BeCu2GeTeSe3 in P1 by r2SCAN meta-GGA → electron band mass 0.25 m0
Ga$_{2}$AlPAs$_{2}$ in No. 44 by DFT (PBEsol) → electron band mass 0.09 m0
Cs3Rb3Au2Br4 in C2/m by MS2 (remark: doubtful) → electron band mass 0.72 m0
NaPt$_{2}$Te$_{3}$ in No. 166 by r2SCAN+SOC → electron band mass 0.26 m0
Cs2PdClBr3 in Amm2 by vdW-DF3-opt1 (remark: doubtful) → electron band mass 0.91 m0
SrYCuSe$_{3}$ in No. 63 by DFT (PBEsol) → electron band mass 0.68 m0
Hf$_{2}$SnS$_{4}$Se$_{2}$ in No. 164 by r2SCAN+D3(BJ)-ATM → electron band mass 0.50 m0
LiTaO$_{2}$ in No. 194 by DFT (PBEsol) (remark: doubtful) → electron band mass 1.40 m0
PSeCl in No. 160 by MGGAC → electron band mass 0.31 m0
AlGaS$_{3}$ in No. 9 by BEEF-vdW → electron band mass 0.34 m0
CaMg$_{2}$P$_{2}$ in No. 164 by WC → electron band mass 0.40 m0
Fr$_{6}$H$_{2}$BrCl$_{3}$ in No. 8 by r2SCAN meta-GGA → electron band mass 0.44 m0
CsRbLi$_{2}$Hg$_{2}$S$_{4}$ in No. 35 by HSE06 hybrid DFT → electron band mass 0.54 m0
GeSSe in No. 164 by SCAN (remark: doubtful: the gap is so narrow that the bands may be inverted) → electron band mass 0.31 m0
Mg$_{3}$Zn$_{2}$Se$_{5}$ in No. 12 by r2SCAN+D4 → electron band mass 0.28 m0
SrCaW$_{2}$O$_{8}$ in No. 82 by HSE06 hybrid DFT (remark: doubtful) → electron band mass 3.02 m0
ScIn$_{2}$N$_{3}$ in No. 36 by r2SCAN meta-GGA → electron band mass 0.23 m0
CsCN in Pmmn by TM → electron band mass 0.91 m0
BaSrIn4O8 in Pm by DFT (PBEsol) → electron band mass 0.31 m0
MgGeN$_{2}$ in No. 122 by DFT (PBEsol) → electron band mass 0.23 m0
SrCaSnO$_{4}$ in No. 26 by HSE06 hybrid DFT → electron band mass 0.37 m0
Ga$_{6}$AsP$_{3}$Sb$_{2}$ in No. 1 by LMBJ (remark: doubtful) → electron band mass 0.22 m0
GaAl$_{4}$As$_{2}$N$_{3}$ in No. 5 by r2SCAN meta-GGA → electron band mass 0.33 m0
HgZn2CdSSe3 in Cm by DFT-LDA → electron band mass 0.05 m0